Simulation summary

Crystal & Symmetry & System & measured & Method & Remark & Electron work function [eV] \\
\hline
monoclinic MnCo2Se6 & C2/m & isolated sheet, 2 ML & - & MS-B86bl & - & 5.4 \\
orthorhombic Ag3CuIn(100) surface & Pnma & 13.9 Å thick layer & - & PBEsol & - & 4.4 \\
Zr2TiPdTe8 & Pm & sheet, 1 layer & - & r2SCAN & - & 4.8 \\
CaLa & - & (110)-cut slab, slab thickness ca. 10 Å, Miller indices {100} referred to the underlying cubic lattice & - & PBEsol & - & 2.8 \\
BaMg2Au & - & (001)-cut slab, ≈13-Å-thick layer with the outermost Mg substituted by In, indices in the ordered crystal's lattice basis & - & SG4 & - & 3.5 \\
NbPt & Pmma & (100) surface, 6.9 Å film & - & PBEsol & - & 4.8 \\
orthorhombic CaRhBi(100) surface & Pnma & 14.6 Å thick layer & - & BEEF-vdW & - & 4.2 \\
orthorhombic ScPdP(001) surface & Pnma & 11.2 Å thick layer & - & PBEsol & - & 3.2 \\
Pt3Bi4Te2 & P31m & (10-10) surface, 12.2 Å film & - & PBEsol & - & 4.7 \\
trigonal FeCo3Pd2(10-10) surface & P-3m1 & 9.0 Å thick layer & - & r2SCAN & - & 4.6 \\
tetragonal Nb2VAu(110) surface & P4/mmm & 6.8 Å thick layer & - & PBEsol & - & 4.5 \\
TiIrPt & P63/mmc & (10-10) surface, 11.3 Å film & - & r2SCAN & - & 3.8 \\
monoclinic Ca2CuGe2(010) surface & C2/m & 4.3 Å thick layer & - & LDA & - & 3.0 \\
tetragonal ZrIn2(001) surface & I41/amd & 13.6 Å thick layer & - & HSE06 & - & 3.8 \\
monoclinic Pt5Sn(100) surface & C2/m & 8.3 Å thick layer & - & HSE06 & - & 5.1 \\
MnHfSb2 & P-3m1 & (10-10) surface, 3.4 Å film & - & HSE12 & doubtful & 4.5 \\
trigonal Sc2ZrN3(10-10) surface & P-3m1 & 13.8 Å thick layer & - & r2SCAN & - & 3.9 \\
TiZnGa & - & (11-20) film, about 8 Å thick & - & vdW-DF2 & - & 4.8 \\
tetragonal Fe5Pt2Pd2Ni(110) surface & P4mm & 7.5 Å thick layer & - & HSE12 & doubtful & 4.5 \\
monoclinic Hf3S2SeTe3 & Cm & isolated sheet, number of layers: 1 & - & rev-vdW-DF2 & - & 4.9 \\
4H-Ag(11-20) surface & P63/mmc & 8.6 Å thick layer & Ag (fcc, Fm-3m): work function = 4.26 eV & r2SCAN+D3(BJ) & - & 4.1 \\
trigonal Co5Pd(10-10) surface & P-3m1 & 4.4 Å thick layer & - & HISS & doubtful: the cells may be in different spin or electronic states, so their differences needn't come from the stated change & 4.3 \\
BaCaSb & P4/nmm & (001) surface, 17.6 Å film & - & PBEsol & - & 2.2 \\
orthorhombic TaIr5(010) surface & Cmmm & 5.8 Å thick layer & - & HSE06 & - & 5.0 \\
tetragonal ZrTa2N(100) surface & P4/nmm & 6.6 Å thick layer & - & HSE06 & - & 3.6 \\
orthorhombic Sn2SbSe4(100) surface & Fdd2 & 6.9 Å thick layer & - & r2SCAN & - & 5.4 \\
monoclinic Ba2Sr3Ca4(001) surface & C2/m & 8.6 Å thick layer & - & r2SCAN+SOC & - & 2.6 \\
tetragonal La2NiGa10(101) surface & I4/mmm & 12.7 Å thick layer & - & r2SCAN & - & 4.2 \\
tetragonal ScZr2Ni2(101) surface & P4/mbm & 10.4 Å thick layer & - & vdW-DF3-opt2 & - & 3.7 \\
orthorhombic NiYb(010) surface & Pnma & 9.7 Å thick layer & - & PBEsol & - & 3.3 \\
monoclinic TiAl6(100) surface & C2/m & 9.5 Å thick layer & - & r2SCAN & - & 4.0 \\
tetragonal SrZn2AlSi(100) surface & I4mm & 8.5 Å thick layer & - & HSE12s & - & 3.5 \\